DFT results

According to transition-state theory on RPBE with r2SCAN+rVV10's prefactor, isolated Cu(ads) at step B (triangular microfacet) of Ir(111) (remark: the same calculation in r2SCAN+rVV10 missed its lab check on barriers) has a rate constant k(25 °C) per path for hops along the step's lower edge of 59000 s⁻¹, a rate constant k(100 °C) per path for hops along the step's lower edge of 2e+06 s⁻¹, a rate constant k(250 °C) per path for hops along the step's lower edge of 1.1e+08 s⁻¹ and a rate constant k(400 °C) per path for hops along the step's lower edge of 1e+09 s⁻¹.
According to transition-state theory on r2SCAN+rVV10, a lone copper adatom at an A step on Cu(111) whose edge has germanium in every second site (remark: this method missed its lab check on barriers; the added element's arrangement is assumed) has a rate constant k(25 °C) per path for hops along the step's lower edge of 4.5e+06 s⁻¹, a rate constant k(100 °C) per path for hops along the step's lower edge of 7.1e+07 s⁻¹, a rate constant k(250 °C) per path for hops along the step's lower edge of 1.6e+09 s⁻¹ and a rate constant k(400 °C) per path for hops along the step's lower edge of 9.2e+09 s⁻¹.
At the transition-state theory on PBEsol level, Rh/Rh(111), single adatom at a B-type step with alternating Rh and Ru edge atoms (remark: the same calculation in r2SCAN+rVV10 missed its lab check on barriers; the added element's arrangement is assumed) shows a rate constant k(25 °C) per path for hops along the step's lower edge of 0.047 s⁻¹, a rate constant k(100 °C) per path for hops along the step's lower edge of 25 s⁻¹, a rate constant k(250 °C) per path for hops along the step's lower edge of 32000 s⁻¹ and a rate constant k(400 °C) per path for hops along the step's lower edge of 1.7e+06 s⁻¹.
At the transition-state theory on PBEsol with r2SCAN+rVV10's prefactor level, a single Mo adatom at a close-packed step on Mo(110) with Ta in every other edge site (remark: the same calculation in r2SCAN+rVV10 missed its lab check on barriers; the added element's arrangement is assumed) shows a rate constant k(25 °C) per path for hops along the step's lower edge of 5.9 s⁻¹, a rate constant k(100 °C) per path for hops along the step's lower edge of 1300 s⁻¹, a rate constant k(250 °C) per path for hops along the step's lower edge of 600000 s⁻¹ and a rate constant k(400 °C) per path for hops along the step's lower edge of 1.8e+07 s⁻¹.